DFT results

| crystal | symmetry | system | functional | remark | result |
|---|---|---|---|---|---|
| wurtzite GaN | - | H–Mn complex (H_i–Mn_Ga), charge 0, spin 5/2, about C3v symmetry, nucleus: N with 1 H at 1.01 Å and 3 Ga at 1.95 Å, 2.92 Å from the atom with the most spin | PBEsol on HSE06 geometries | - | ¹⁴N isotropic hyperfine coupling constant 2.95 MHz; ¹⁴N anisotropic hyperfine constant b (A∥ = a + 2b) 0.79 MHz; ¹⁴N nuclear quadrupole coupling constant 1.36 MHz; spin-up minus spin-down electron count in the atom's Voronoi cell 0.052 electrons |
| wurtzite AlN | P6_3mc, hexagonal | vacancy–Sc complex (V_N–Sc_Al), charge -1, spin 1, about Cs symmetry, nucleus: N with 4 Al at 1.90 to 1.93 Å, 2.95 Å from the atom with the most spin | PBEsol on HSE06 geometries | - | ¹⁴N isotropic hyperfine coupling constant 10.9 MHz; ¹⁴N anisotropic hyperfine constant b (A∥ = a + 2b) 0.98 MHz; ¹⁴N nuclear quadrupole coupling constant 0.37 MHz; spin-up minus spin-down electron count in the atom's Voronoi cell 0.056 electrons |
| BN | F-43m, cubic | H–H complex (H_i–H_i), charge +1, spin 1/2, about C3v symmetry, nucleus: N with 1 H at 0.98 Å and 3 B at 1.54 Å, 3.71 Å from the atom with the most spin | r²SCAN on HSE06 geometries | this charge is never the stable one; in a test radical the isotropic part was over 25% off the all-electron value | ¹⁴N isotropic hyperfine coupling constant 6.85 MHz; ¹⁴N anisotropic hyperfine constant b (A∥ = a + 2b) 1.41 MHz |
| beta-Si3N4 | - | vanadium-on-Si substitution, charge -2, spin 3/2, about Cs symmetry, nucleus: N with 2 Si at 1.63 to 1.65 Å and 1 V at 1.98 Å, 1.98 Å from the atom with the most spin, mean of 2 alike | PBEsol on HSE06 geometries | - | ¹⁴N isotropic hyperfine coupling constant -2.93 MHz; ¹⁴N anisotropic hyperfine constant b (A∥ = a + 2b) 0.32 MHz; ¹⁴N nuclear quadrupole coupling constant 1.07 MHz; spin-up minus spin-down electron count in the atom's Voronoi cell 0.068 electrons |
| Si2N2O | Cmc2_1, orthorhombic | P–B complex (P_Si–B_Si), charge -1, spin 1/2, about C1 symmetry, nucleus: N with 1 B at 1.59 Å, 1 P at 1.68 Å and 1 Si at 1.74 Å, 1.68 Å from the atom with the most spin | HSE06 | this charge is never the stable one | ¹⁴N isotropic hyperfine coupling constant 82.0 MHz; ¹⁴N anisotropic hyperfine constant b (A∥ = a + 2b) 5.76 MHz; ¹⁴N nuclear quadrupole coupling constant -2.22 MHz; quadrupolar asymmetry parameter ηQ 0.59; spin-up minus spin-down electron count in the atom's Voronoi cell 0.120 electrons; s-orbital spin population in the atom's PAW sphere 0.026 electrons |